First-principles data

Task: estimate the HSE result for CaCu2Te2 (P-3m1, trigonal) (remark: without LO-TO splitting).
Answer: highest Γ-point phonon frequency 195 1/cm

Q: What does GGA-PBEsol give for BaZnAsH (P4/nmm, tetragonal)?
A: The volume is 20.3 Å³ per atom.

Q: What does TM give for TiHfSSe3 (P3m1, trigonal)?
A: The electronic density of states near the Fermi level (within about 0.2 eV) is 0.128 states/eV per atom.

Task: estimate the r2SCAN+D3(BJ) result for Zn6Te5S (Cm, monoclinic) (biaxial ε∥ = +1%, (001) plane).
Answer: volume 27.1 Å³ per atom